r²SCAN with HSE06 band edges gives a Cl_O center in α-HfO8W2 (4a position with (x, y, z) = (0.48, 0.48, 0.48)) (remark: further charges may be stable) a no. of unpaired electrons for defect charge +1 of 0.00 and a no. of unpaired electrons for defect charge 0 of 1.
r²SCAN+rVV10 gives the (10-14) B2BaS4 surface (R-3c, rhombohedral) (S-terminated, with Ba beneath, from the bulk band edges) an IP of 6.26 eV.
r²SCAN predicts that the (0 0 1) Al2BaSi2 surface (Pnma, orthorhombic) (Ba-terminated, with Si beneath) has a mean tensile surface stress (τ11 + τ22)/2 of 0.1 N/m.
r²SCAN with HSE06 band edges predicts that interstitial Cu in 2H-CuInO2 (P63/mmc) has a donor level (+/0) above Ev of 1.58 eV and a donor level (+/0) below Ec of 0.10 eV.
HSE06 gives the (1 1 0) CuNiO2 surface (C2/m, monoclinic) (O-terminated, with CuNi beneath, from the bulk band edges) a CBM depth below vacuum of 4.60 eV.
r²SCAN predicts that an isolated Cu solute atom in Hf (P6/mmm, hexagonal) (remark: it replaces Hf) has a solution energy E_sol (elemental solute reference) of 0.41 eV and a volume change of -8.1 Å³ per solute atom.
r²SCAN+rVV10 with HSE06 band edges predicts that a Li_Hg center in CdHgTe2 (P-4m2, tetragonal) (under the most favorable growth conditions for the defect) has a charge-state +1 formation energy (EF at the VB maximum) of 0.97 eV, a charge-state 0 formation energy (EF at the VB maximum) of 0.64 eV and a charge-state -1 formation energy (EF at the VB maximum) of 0.66 eV.
HSE06 on a learned potential's paths gives v_O migration in c-In2O3 (ion charge: -2, path: the easiest) a migration energy barrier of 0.81 eV.
HSE06 predicts that a Ti_Li center in rhombohedral LiNbO3 (R3c, rhombohedral) (remark: further charges may be stable) has a PL FWHM (300 K, hole capture, initial charge +2) of 0.73 eV.
r²SCAN predicts that the (1 0 0) Heusler Co2NbSn surface (terminated by half a plane of Co, with NbSn beneath) has an out-of-plane displacement of outer cobalt atoms (positive away from the slab centre) of -0.40 Å.
r²SCAN gives the (0 1 0) Co5Ga surface (C2/m, monoclinic) (terminated by half a plane of CoGa, with 2 Co beneath) a vacuum work function of 4.63 eV.
HSE06 predicts that the (0 1 0) AgCuTe3Ti surface (C2/m, monoclinic) (AgCuTe3Ti-terminated, with AgCuTe3Ti beneath, from the bulk band edges) has a CBM depth below vacuum of 4.76 eV.